N3Nb2Ta (P-3m1, #164) / LAK (remark: doubtful: it includes the strain energy of another functional's geometry) / formation energy -0.95 eV/atom
AlGa (R-3m, #166), +3% isotropic strain within the (10-10) plane / DFT (PBE) (remark: doubtful) / mean magnitude of the group velocity on the Fermi surface 14.40 10⁵ m/s / energy difference ΔE with respect to the unstrained lattice -1.535 meV per atom